Calculations on the neutral Vac_K defect in KScSeTe [R3m, #160] (28-atom supercell) with r2SCAN meta-GGA yield an average nearest-neighbor outward relaxation at the defect site of -0.004 Å and a maximum atomic displacement in the host lattice of 0.109 Å.
Calculations on the neutral Ni_Fe defect in FeNi5Pd2 [Pbam, #55] (32-atom supercell) with DFT (PBEsol) yield a N(E) within ~0.4 eV of EF of 1.261 states/eV per atom, a spin polarisation of the electronic states near the Fermi level of -56.61 %, a total magnetic moment per cell of 25.07 μB and a largest local magnetic moment (spin contribution) of 2.963 μB.